Computed values

Y2AgZn4Ga3 in P-4m2 | DFT-r2SCAN | ρλ along the worst axis 18.4 ×10⁻¹⁶ Ω m²
PaIrAl5 in P4/mmm | DFT-r2SCAN | ρλ along the worst axis 36.7 ×10⁻¹⁶ Ω m²
HfZr2Ni in #63 | DFT-r2SCAN | ρλ along the worst axis 22.0 ×10⁻¹⁶ Ω m²
SmNi2Sb2 in #129 | DFT-r2SCAN | ρλ along the worst axis 27.6 ×10⁻¹⁶ Ω m²
SrAu5Sn2 in #71 | DFT-r2SCAN | ρλ along the worst axis 17.1 ×10⁻¹⁶ Ω m²
Sc4AuGeC2 in #187 | DFT-r2SCAN | ρλ along the worst axis 228 ×10⁻¹⁶ Ω m² | spin polarization of the current -4 %
Pd12Au6In in #148 | DFT-r2SCAN | ρλ along the worst axis 21.2 ×10⁻¹⁶ Ω m²
Mg12PdIn3 in #123 | DFT-r2SCAN | ρλ along the worst axis 14.0 ×10⁻¹⁶ Ω m²
ScNiPd in #12 | DFT-r2SCAN | ρλ along the worst axis 20.8 ×10⁻¹⁶ Ω m²
MgHf2 in I4/mmm | DFT-r2SCAN | ρλ along the worst axis 49.0 ×10⁻¹⁶ Ω m²
YHf3Fe8 in R3m | DFT-r2SCAN | ρλ along the worst axis 19.7 ×10⁻¹⁶ Ω m² | spin polarization of the current 8 %
Y4Se7 in P-42m | DFT-r2SCAN | ρλ along the worst axis 482 ×10⁻¹⁶ Ω m²